Computed values

According to r2SCAN, N at an interstitial site in monoclinic HfO2 [P2_1/c] (net magnetization 1 μB (q = 0), 0 μB (q = -1)) (remark: such values missed their lab check) has an E(q = 0, R_eq of q = -1) − E(q = 0, R_eq of q = 0) of 1.37 eV, a Huang–Rhys factor for lattice relaxation after the charge-state change -1 → 0, evaluated in charge state 0 of 48, an effective phonon energy ħΩ in charge state 0, along the 0/-1 configuration coordinate of 25 meV, an E(q = -1, R_eq of q = 0) − E(q = -1, R_eq of q = -1) of 1.66 eV, a Huang–Rhys factor for lattice relaxation after the charge-state change 0 → -1, evaluated in charge state -1 of 42 and an effective phonon energy ħΩ in charge state -1, along the 0/-1 configuration coordinate of 36 meV.

According to HISS, N-site Ge in beta-N4Si3 [P6_3/m] (N site, CN = 3 (Si), d_avg = 1.73 Å, M = 0 μB (q = +3), 1 μB (q = +2), metastable at q = +3) (remark: a lower electronic state was found; one charge is never the lowest (negative U); such values missed their lab check) has an E(q = +3, R_eq of q = +2) − E(q = +3, R_eq of q = +3) of 1.42 eV and an E(q = +2, R_eq of q = +3) − E(q = +2, R_eq of q = +2) of 1.95 eV.